DFT results

Calculations on the SiH3CH3 adsorbate on the Si termination of NiSi2(111) with an existing CO adlayer (7.8 CO nm⁻²) (lateral cell area: 1.15 nm²) with rev-vdW-DF2 (remark: an adsorbed state may be short-lived; the layer has a lower arrangement that the search missed; the layer is metastable) yield a length of the C–H bond in the adsorbed state of 1.10 Å, a length of the C–Si bond in the adsorbed state of 1.88 Å and a longest intra-adsorbate Si-H bond length of 1.50 Å. With RPBE ΔSCF on r2SCAN+rVV10 geometries, we obtain for a C atom (bonded to H, 2 C and Mo, and to Ru of the surface; C-C 1.43 Å, C-Mo 2.38 Å, C-surface Ru 2.49 Å) of intact adsorbed Mo(C6H6)2 on clean Ru(0001) (adsorbed at a surface density of 0.99 × 10¹⁴ per cm²) (remark: its lab check passed, but had no case like this; partly dissociated, with a bond stretched by over 18%; at best metastable, as a reacted form is lower) a BE(C 1s) relative to the Fermi edge with single-line experimental calibration of 284.60 eV. With RPBE//r2SCAN+rVV10, we obtain for the reaction SnH4(g) → SnH3* + H* (dissociative adsorption; SnH3 goes to the Sn atom and H to the Ge atom) at the two atoms of one dimer (bare Ge and bare Sn) on hydrogen-passivated (2×1) reconstruction of the germanium (001) surface, outside the reaction site (lateral cell area of 2.56 nm²) (remark: not checked against measurements) an adsorption energy before reaction (negative if bound) of 0.05 eV and a product energy referenced to the separated reactants, at the energetically preferred site found of -1.11 eV. Calculations on interstitial Co (Co_i) diffusion in ZrSi2 (Cmcm) (lattice parameters ordered b > a > c) with r²SCAN yield a net Bader charge of the Co atom in the transition state of -0.61 e, a μ(Co) at the transition state of 0.95 μB, a relaxation volume ΔV_rel at the transition state of 11.7 Å^3, a nearest cobalt-silicon distance at the transition state of 2.18 Å and a nearest cobalt-zirconium distance at the transition state of 2.72 Å. Calculations on B on Ru's site in amorphous Ru80P20 (mean over sites) with PBEsol on r2SCAN geometries (remark: not checked against measurements; a learned potential made the glass; sites were chosen for an easy hop of the host's atom) yield a migration barrier into a neighboring Ru vacancy of 0.87 eV. With B3LYP-D4/C-PCM, we obtain for the second transition state in the aqueous cleavage of the Si-Si bond of Si(OH)3-Si(GeH3)3 (a cluster model of SiGe) by water (3 further explicit waters, in pure water, direct path with no adduct; at this point: H transfer) a Si–Si distance to the leaving group of 4.751 Å and an absolute value of the imaginary frequency of 750 cm-1. Calculations on O-site N near the a-SiO2/a-InGaZnO4 interface (d = 1.3 Å from interface 1 into a-InGaZnO4, first shell 1 Ga / 2 In) with TASK (remark: one site in one model; a metastable level in HSE06; includes a wider rearrangement of the stack; not converged with the cell's size; an unsure charge correction; the same calculation in HSE06 missed its lab check) yield an Et − Ev (+4/+3), a-InGaZnO4 of 1.46 eV. Calculations on the NH3-aided breaking of the Si-Si bond by H2O under aqueous conditions in silicon modeled as the cluster SiH(OH)2-SiH3 (associative attack at 1 molar etchant, with 3 more water molecules included explicitly) with ωB97M-V/SMD//B3LYP-D4 (remark: this method missed its lab check; the change with temperature is unreliable) yield a Gibbs free energy of activation ΔG‡ at 80 °C for the greatest climb from the reactants or any previously reached minimum of 65.1 kJ mol⁻¹ and a log10 of the Eyring rate constant per bond (s⁻¹) at 80 °C and 1 M etchant of 3.2. Calculations on H_i-V_O in alpha-quartz SiO2 (P3221) (spin magnetic moments of 0 and 1 μB in charge states +3 and +2, respectively) with HISS (remark: one charge is never the lowest (negative U); the pair isn't bound at some charges; an unsure charge correction; the carrier changes its orbital on the way; such barriers missed their lab check, and real ones can be far lower) yield a Marcus barrier for electron capture in charge state +3 of 0.70 eV, a classical activation energy for hole capture at charge +2, from the CC diagram of 0.61 eV and a hole capture barrier from Marcus theory (initial charge state +2) of 0.24 eV. With DD-PBE0 on HSE06 geometries, we obtain for Au_C in C (Fd-3m) (charge +1, spin 1, about C3v symmetry, nucleus: C with 3 C at 1.49 to 1.51 Å and 1 Au at 1.90 Å, 1.9 Å from the atom with the most spin, mean of 3 alike) an isotropic ¹³C hyperfine coupling constant of 20.4 MHz, a b(¹³C) (where A∥ = a + 2b) of 20.8 MHz and a site spin magnetisation (Voronoi-cell integration) of 0.341 electrons. With r2SCAN+rVV10, we obtain for a Br atom (in Br2Ti; bonded to Ti, and to W of the surface; one of 2 alike) of reacted TiBr4 (split into Br2Ti (on W) and 2 × Br (on W)) on clean W(110) (adsorbed at a surface density of 0.88 × 10¹⁴ per cm²) (remark: other products may be lower) a length of the Br–Ti bond of 2.50 Å, a length of the Br-W bond to the substrate of 2.72 Å and a z − z(top heavy atom of the adsorbate-free surface) of 2.8 Å. With r2SCAN ΔSCF, we obtain for a hydroxyl's O at interstitial H (charge -1; with two electrons trapped on metals) in amorphous InGaZnO4 cooled from the melt at 270 K/ps (remark: a learned potential made the glass; without the cell's charged background, about 0.2 eV higher per unit of positive charge; some sites may ionize in a larger cell; some sites aren't minima in HSE06; most sites include a lasting rearrangement of the glass; most sites are probably less stable than at charge +1) a ΔEB(O 1s) relative to the O average in the defect-free film (mean of 34 sites) of 1.17 eV, a lowest of 34 site-resolved oxygen 1s binding-energy shifts, with the oxygen mean in the defect-free film taken as zero of 0.00 eV, a ΔBE(O 1s) relative to the O mean in the defect-free film (max of 34 sites) of 2.09 eV and a mean O 1s binding-energy shift of the 6 sites coordinated by 2 In and 1 Zn, referenced to the mean for O in the defect-free film of 0.94 eV.